Relaxed structures from a DFT study of O on As's site at the B core of the 90° Shockley partial in BAs (F-43m)

They can include metastable forms and reference structures, such as a clean host or a free molecule. Learned potentials proposed many of the starting structures, and made any amorphous part.

The defect in the dipole's cell (As287B288O, net moment 1 μB), relaxed in r2SCAN:
576
Lattice="16.5858 -16.6472 0.0114 18.557 16.6472 -0.0169 0 0 13.5337" pbc="T T T"
As 17.319 -14.198 0.018
B 19.223 -13.477 0.018
As 13.282 -11.444 0.017
As 19.141 -11.408 0.013
B 15.234 -10.736 0.018
B 21.055 -10.68 0.01
As 9.285 -8.676 0.021
As 15.203 -8.654 0.016
As 21.035 -8.632 0.008
B 11.259 -7.963 0.006
B 17.16 -7.961 0.014
As 17.184 -5.886 0.015
As 22.991 -5.913 0.002
B 24.936 -5.261 0.016
B 13.273 -5.178 0.014
B 19.147 -5.196 0.011
B 7.293 -5.127 0.021
As 24.971 -3.21 0.025
As 13.356 -3.094 0.017
As 19.233 -3.123 0.013
As 7.26 -3.013 0.029
B 3.228 -2.422 0.024
B 15.366 -2.418 0.014
B 21.206 -2.446 0.004
As 3.004 -0.33 0.043
As 15.579 -0.344 0.022
B 0.996 0.363 0.019
B 17.563 0.351 0.009
As 17.79 2.423 0.01
As 29.992 2.369 0.014
As 12.017 2.487 0.025
As 6.379 2.601 0.008
B 25.825 3.015 0.025
B 13.964 3.145 0.01
B 19.782 3.119 0.01
B 31.932 3.125 0.008
As 25.848 5.133 0.012
As 14.057 5.202 0.007
As 19.889 5.196 0.008
B 27.84 5.846 0.005
B 16.006 5.89 0.005
B 21.876 5.881 0.011
As 10.243 7.961 -0.008
As 16.046 7.954 0.004
As 21.913 7.971 0.008
B 12.185 8.62 0.007
B 17.991 8.657 0.003
B 23.887 8.67 0.013
As 12.183 10.661 0.019
As 17.978 10.73 0
As 23.885 10.777 0.008
B 14.103 11.369 -0.008
B 19.919 11.435 0.002
As 19.846 13.512 0
B 15.944 14.177 -0.01
B 26.913 -2.587 0.087
B 9.252 -2.176 0.054
B 6.37 0.603 0.113
O 9.124 -0.767 0.154
B 11.604 0.474 0.235
As 27.204 -0.585 0.339
B 9.974 0.098 0.865
As 9.234 2.412 1.536
As 29.477 -0.552 1.577
B 7.352 5.973 1.643
As 14.404 -14.215 1.708
B 16.327 -13.496 1.711
As 16.231 -11.424 1.708
As 22.017 -11.352 1.705
B 12.255 -10.783 1.709
B 18.164 -10.721 1.706
As 12.239 -8.673 1.705
As 18.135 -8.65 1.704
As 23.93 -8.644 1.675
B 8.294 -7.961 1.714
B 14.213 -7.969 1.71
B 25.873 -8.004 1.693
B 20.076 -7.948 1.702
As 25.875 -5.974 1.703
As 14.237 -5.877 1.713
As 20.099 -5.886 1.702
As 8.306 -5.835 1.708
B 27.81 -5.332 1.735
B 10.305 -5.154 1.681
B 16.219 -5.193 1.709
B 22.051 -5.212 1.697
As 4.26 -3.09 1.72
As 10.366 -3.064 1.667
As 16.306 -3.114 1.713
As 22.125 -3.144 1.701
B 29.708 -2.579 1.693
B 24.08 -2.485 1.713
B 6.226 -2.357 1.73
B 12.418 -2.38 1.711
B 18.295 -2.424 1.705
As 18.492 -0.351 1.696
As 24.258 -0.402 1.699
B 20.498 0.34 1.681
B 33.241 0.347 1.68
B 3.954 0.413 1.734
B 14.694 0.357 1.724
As 14.888 2.43 1.701
As 20.746 2.41 1.694
As 3.613 2.482 1.707
B 28.87 2.977 1.701
B 16.853 3.123 1.7
B 22.784 3.074 1.698
B 11.098 3.222 1.675
B 5.47 3.258 1.722
As 28.828 5.117 1.696
As 16.959 5.194 1.696
As 22.859 5.166 1.698
As 11.171 5.25 1.686
B 24.861 5.834 1.714
B 13.114 5.903 1.693
B 18.924 5.891 1.697
As 13.146 7.949 1.699
As 18.966 7.968 1.695
As 24.882 7.957 1.704
B 15.08 8.644 1.694
B 20.928 8.667 1.696
As 15.07 10.703 1.693
As 20.918 10.752 1.695
B 16.994 11.415 1.69
B 22.877 11.467 1.698
As 16.923 13.485 1.684
B 18.836 14.201 1.687
As 18.628 16.294 1.687
As 27.813 -3.31 1.773
As 12.732 -0.305 1.761
As 26.744 2.312 1.758
As 6.097 -0.259 1.882
B 26.226 0.282 1.882
As 9.877 -0.301 3.056
B 8.327 3.29 3.236
As 32.3 -0.38 3.349
B 30.281 0.306 3.323
As 8.318 5.305 3.313
As 17.32 -14.198 3.402
B 19.223 -13.478 3.41
As 13.28 -11.449 3.399
As 19.141 -11.411 3.399
B 15.232 -10.74 3.398
B 21.054 -10.692 3.401
As 9.282 -8.685 3.404
As 15.203 -8.659 3.399
As 21.032 -8.642 3.395
B 11.256 -7.965 3.4
B 17.16 -7.963 3.397
B 22.969 -7.971 3.376
As 11.272 -5.855 3.394
As 17.186 -5.888 3.398
As 22.979 -5.93 3.387
B 24.92 -5.3 3.39
B 13.265 -5.171 3.411
B 19.147 -5.193 3.394
B 7.315 -5.112 3.406
As 24.947 -3.273 3.401
As 30.645 -3.21 3.401
As 13.338 -3.078 3.425
As 19.235 -3.123 3.394
As 7.319 -2.976 3.408
B 3.207 -2.427 3.398
B 15.357 -2.413 3.414
B 21.201 -2.44 3.392
B 9.443 -2.341 3.35
As 21.381 -0.365 3.386
As 2.986 -0.334 3.402
As 15.56 -0.339 3.438
B 23.344 0.294 3.39
B 1.002 0.365 3.38
B 11.797 0.379 3.443
B 17.565 0.351 3.408
As 17.793 2.423 3.391
As 23.721 2.358 3.418
As 29.97 2.378 3.375
As 12.006 2.459 3.364
As 6.45 2.586 3.4
B 13.958 3.131 3.385
B 19.787 3.115 3.386
B 31.923 3.118 3.377
As 25.843 5.123 3.429
As 14.053 5.196 3.384
As 19.891 5.194 3.386
B 27.838 5.836 3.396
B 16.004 5.885 3.385
B 21.878 5.879 3.387
B 10.241 5.957 3.367
As 10.25 7.985 3.38
As 16.044 7.95 3.384
As 21.915 7.971 3.386
B 12.192 8.631 3.394
B 17.988 8.654 3.385
B 23.892 8.673 3.391
As 12.19 10.665 3.409
As 17.975 10.726 3.382
As 23.893 10.786 3.387
B 14.104 11.381 3.391
B 19.913 11.43 3.383
As 19.835 13.506 3.378
B 15.945 14.181 3.375
B 26.86 -2.605 3.466
B 25.814 3.002 3.464
As 26.649 -0.6 3.68
B 6.927 0.593 3.695
B 8.575 0.552 4.378
As 9.179 2.522 4.905
As 24.277 -0.523 5.022
B 33.237 0.346 5.049
B 11.119 3.171 5.049
B 7.361 5.965 5.028
As 14.389 -14.218 5.089
B 16.316 -13.503 5.093
As 16.225 -11.429 5.092
As 22.026 -11.37 5.09
B 12.278 -10.755 5.094
B 18.159 -10.725 5.09
As 12.254 -8.662 5.09
As 18.13 -8.655 5.089
As 23.934 -8.645 5.064
B 8.289 -7.971 5.096
B 14.222 -7.964 5.092
B 20.069 -7.954 5.085
B 25.874 -7.988 5.081
As 25.876 -5.955 5.091
As 14.246 -5.879 5.093
As 20.09 -5.897 5.086
As 8.296 -5.848 5.096
B 27.813 -5.307 5.112
B 16.225 -5.193 5.091
B 22.036 -5.231 5.081
B 10.286 -5.144 5.091
As 27.806 -3.274 5.138
As 22.102 -3.177 5.084
As 4.229 -3.119 5.085
As 16.318 -3.118 5.094
As 10.31 -3.034 5.084
B 24.038 -2.544 5.082
B 29.671 -2.506 5.082
B 6.165 -2.367 5.086
B 12.355 -2.361 5.133
B 18.301 -2.422 5.087
As 29.504 -0.41 5.054
As 18.495 -0.349 5.091
B 20.47 0.346 5.077
B 3.846 0.383 5.11
B 14.589 0.365 5.143
As 26.983 2.332 5.144
As 14.878 2.434 5.085
As 20.727 2.417 5.083
As 3.623 2.471 5.085
B 16.852 3.119 5.08
B 22.746 3.096 5.085
B 28.95 3.079 5.092
B 5.499 3.232 5.09
As 11.17 5.23 5.055
As 16.958 5.194 5.078
As 22.845 5.178 5.084
As 28.876 5.168 5.084
B 13.115 5.895 5.075
B 18.924 5.886 5.078
B 24.844 5.853 5.097
As 13.145 7.946 5.082
As 18.963 7.962 5.077
As 24.872 7.961 5.087
B 15.084 8.636 5.076
B 20.923 8.656 5.078
As 15.075 10.692 5.074
As 20.908 10.739 5.075
B 16.996 11.416 5.073
B 22.86 11.445 5.076
As 16.927 13.489 5.068
B 18.842 14.201 5.07
As 18.641 16.294 5.057
As 5.797 -0.281 5.159
As 12.523 -0.272 5.231
B 27.549 0.294 5.258
As 8.671 -0.273 6.379
B 8.336 3.262 6.638
B 9.141 -2.334 6.684
B 23.396 0.298 6.722
B 30.419 0.3 6.726
As 8.318 5.287 6.708
B 10.246 5.945 6.745
As 17.317 -14.201 6.785
B 19.222 -13.484 6.78
As 13.282 -11.445 6.787
As 19.143 -11.413 6.779
B 15.233 -10.737 6.786
B 21.056 -10.685 6.771
As 9.281 -8.683 6.789
As 15.203 -8.657 6.785
As 21.035 -8.636 6.773
B 11.256 -7.969 6.781
B 17.159 -7.962 6.781
B 22.976 -7.964 6.761
As 11.278 -5.863 6.772
As 17.184 -5.887 6.783
As 22.989 -5.917 6.772
B 24.934 -5.267 6.786
B 7.259 -5.17 6.785
B 13.27 -5.181 6.785
B 19.144 -5.193 6.778
As 24.964 -3.219 6.79
As 30.646 -3.222 6.76
As 7.194 -3.078 6.778
As 13.353 -3.095 6.787
As 19.231 -3.122 6.78
B 3.216 -2.427 6.788
B 15.365 -2.417 6.783
B 21.197 -2.441 6.771
As 21.395 -0.368 6.755
As 32.362 -0.376 6.751
As 2.976 -0.336 6.813
As 15.581 -0.342 6.79
B 0.986 0.359 6.792
B 6.742 0.411 6.822
B 17.56 0.351 6.774
As 17.787 2.423 6.776
As 23.728 2.362 6.753
As 29.994 2.37 6.781
As 6.479 2.504 6.76
As 12.064 2.551 6.777
B 25.814 2.997 6.788
B 19.777 3.118 6.774
B 31.932 3.125 6.777
B 13.999 3.176 6.771
As 25.843 5.122 6.777
As 14.074 5.225 6.77
As 19.885 5.193 6.773
B 27.835 5.839 6.773
B 16.017 5.902 6.77
B 21.869 5.876 6.776
As 10.251 7.976 6.754
As 16.052 7.962 6.77
As 21.904 7.961 6.774
B 12.191 8.635 6.775
B 17.994 8.659 6.769
B 23.875 8.654 6.778
As 12.185 10.675 6.789
As 17.978 10.73 6.767
As 23.861 10.751 6.773
B 14.108 11.375 6.759
B 19.916 11.432 6.768
As 19.84 13.508 6.767
B 15.948 14.179 6.759
B 26.902 -2.593 6.851
B 11.63 0.562 7.028
As 27.146 -0.592 7.1
B 9.978 0.561 7.681
As 29.468 -0.546 8.315
As 9.328 2.534 8.254
As 22.025 -11.374 8.448
As 23.935 -8.655 8.447
B 10.284 -5.121 8.436
As 10.307 -2.999 8.382
As 24.206 -0.406 8.444
B 20.456 0.342 8.449
B 5.484 3.225 8.424
B 11.174 3.302 8.443
B 7.362 5.955 8.409
As 14.403 -14.216 8.477
B 16.325 -13.499 8.476
As 16.23 -11.426 8.474
B 12.252 -10.785 8.478
B 18.163 -10.723 8.469
As 12.236 -8.673 8.476
As 18.134 -8.653 8.47
B 8.291 -7.963 8.482
B 14.212 -7.971 8.477
B 25.877 -8.009 8.46
B 20.074 -7.95 8.464
As 25.877 -5.98 8.469
As 14.235 -5.879 8.479
As 20.096 -5.889 8.467
As 8.294 -5.835 8.472
B 27.807 -5.321 8.511
B 16.217 -5.194 8.476
B 22.047 -5.216 8.464
As 27.801 -3.291 8.544
As 4.245 -3.103 8.485
As 16.305 -3.115 8.478
As 22.114 -3.15 8.465
B 29.702 -2.573 8.457
B 24.065 -2.493 8.476
B 6.197 -2.36 8.5
B 12.397 -2.354 8.458
B 18.289 -2.424 8.471
As 12.738 -0.283 8.521
As 18.471 -0.349 8.47
B 33.239 0.346 8.454
B 3.939 0.387 8.504
B 14.701 0.364 8.492
As 26.73 2.303 8.526
As 14.895 2.438 8.468
As 20.732 2.411 8.463
As 3.618 2.466 8.456
B 28.867 2.974 8.468
B 16.858 3.126 8.47
B 22.77 3.079 8.463
As 28.824 5.114 8.463
As 16.961 5.197 8.464
As 22.852 5.168 8.466
As 11.202 5.305 8.452
B 24.857 5.83 8.481
B 13.14 5.931 8.461
B 18.924 5.892 8.465
As 13.158 7.968 8.467
As 18.964 7.967 8.463
As 24.878 7.953 8.47
B 15.09 8.655 8.462
B 20.924 8.664 8.464
As 15.075 10.71 8.461
As 20.912 10.747 8.463
B 16.998 11.419 8.459
B 22.867 11.457 8.465
As 16.925 13.487 8.453
B 18.838 14.201 8.458
As 18.626 16.293 8.463
As 5.978 -0.26 8.578
B 26.17 0.275 8.655
As 9.87 -0.23 9.707
B 8.334 3.237 10.005
B 21.055 -10.696 10.144
B 22.969 -7.98 10.141
B 9.397 -2.284 10.094
As 21.345 -0.368 10.144
As 32.285 -0.383 10.113
B 23.299 0.3 10.119
B 30.254 0.303 10.081
As 29.966 2.376 10.141
As 12.017 2.477 10.132
As 6.41 2.616 10.132
B 31.922 3.115 10.144
As 8.336 5.28 10.082
B 10.25 5.956 10.141
B 15.942 14.18 10.142
As 17.32 -14.199 10.166
B 19.223 -13.479 10.158
As 13.278 -11.451 10.166
As 19.14 -11.413 10.159
B 15.231 -10.742 10.164
As 9.281 -8.679 10.171
As 15.202 -8.661 10.165
As 21.032 -8.647 10.151
B 17.159 -7.965 10.162
B 11.25 -7.947 10.164
As 17.184 -5.89 10.163
As 22.976 -5.94 10.152
As 11.261 -5.821 10.156
B 24.918 -5.319 10.154
B 13.26 -5.161 10.169
B 19.144 -5.197 10.16
B 7.315 -5.103 10.173
As 24.931 -3.299 10.158
As 30.641 -3.209 10.167
As 13.33 -3.07 10.175
As 19.227 -3.127 10.159
As 7.306 -2.961 10.167
B 3.212 -2.426 10.173
B 15.353 -2.41 10.171
B 21.19 -2.444 10.155
As 2.987 -0.333 10.173
As 15.56 -0.337 10.206
B 1.001 0.364 10.162
B 11.794 0.404 10.195
B 17.559 0.353 10.181
As 17.79 2.425 10.163
As 23.709 2.361 10.18
B 25.811 3.003 10.232
B 13.968 3.138 10.158
B 19.783 3.119 10.158
As 25.841 5.125 10.196
As 14.058 5.202 10.153
As 19.89 5.197 10.156
B 27.837 5.838 10.164
B 16.008 5.888 10.156
B 21.877 5.882 10.157
As 10.25 7.984 10.153
As 16.046 7.953 10.153
As 21.915 7.975 10.155
B 12.194 8.63 10.163
B 17.99 8.655 10.155
B 23.893 8.677 10.159
As 12.19 10.665 10.179
As 17.976 10.727 10.152
As 23.893 10.791 10.154
B 14.103 11.382 10.158
B 19.915 11.431 10.153
As 19.838 13.507 10.15
B 26.829 -2.598 10.252
B 6.833 0.621 10.314
As 26.516 -0.593 10.526
B 8.471 0.792 10.687
As 24.236 -0.562 11.697
As 9.153 2.454 11.736
As 22.015 -11.344 11.844
As 23.937 -8.653 11.828
B 20.069 -7.961 11.847
B 22.034 -5.238 11.843
As 22.088 -3.188 11.845
B 24.03 -2.577 11.838
B 29.664 -2.509 11.847
As 29.485 -0.414 11.817
B 20.474 0.347 11.846
B 33.224 0.345 11.817
As 3.608 2.483 11.842
B 11.101 3.135 11.825
B 5.468 3.274 11.831
As 11.158 5.208 11.83
As 16.957 5.194 11.849
As 28.876 5.171 11.85
B 13.108 5.879 11.846
B 18.925 5.889 11.848
B 7.365 5.95 11.792
As 18.966 7.966 11.846
B 15.08 8.63 11.844
B 20.928 8.663 11.848
As 15.072 10.688 11.842
As 20.916 10.747 11.845
B 16.994 11.414 11.841
B 22.874 11.458 11.847
As 16.926 13.488 11.836
B 18.842 14.202 11.839
As 18.632 16.294 11.826
As 14.388 -14.219 11.856
B 16.318 -13.503 11.858
As 16.225 -11.429 11.858
B 12.278 -10.751 11.857
B 18.16 -10.726 11.853
As 12.253 -8.655 11.851
As 18.13 -8.657 11.854
B 8.293 -7.957 11.864
B 14.221 -7.96 11.855
B 25.874 -7.993 11.852
As 25.876 -5.961 11.86
As 14.244 -5.875 11.855
As 20.088 -5.902 11.85
As 8.304 -5.825 11.863
B 27.811 -5.311 11.88
B 16.223 -5.193 11.855
B 10.28 -5.093 11.856
As 27.8 -3.278 11.908
As 4.249 -3.103 11.859
As 16.313 -3.117 11.857
As 10.317 -2.954 11.855
B 6.205 -2.356 11.875
B 12.367 -2.357 11.879
B 18.299 -2.423 11.854
As 5.898 -0.271 11.916
As 18.495 -0.349 11.862
B 3.873 0.403 11.875
B 14.587 0.364 11.903
As 26.982 2.342 11.915
As 14.873 2.431 11.859
As 20.729 2.419 11.853
B 16.849 3.12 11.853
B 22.749 3.098 11.853
B 28.951 3.082 11.858
As 22.848 5.183 11.852
B 24.847 5.861 11.865
As 13.14 7.933 11.85
As 24.877 7.972 11.855
As 12.524 -0.281 11.982
B 27.523 0.297 12.043
B 22.976 -7.961 13.524
As 11.28 -5.856 13.53
As 30.643 -3.225 13.526
As 21.437 -0.376 13.502
As 32.351 -0.377 13.518
B 23.487 0.303 13.481
B 30.402 0.295 13.496
As 23.754 2.372 13.514
B 8.3 3.219 13.451
As 8.3 5.264 13.482
B 10.232 5.921 13.518
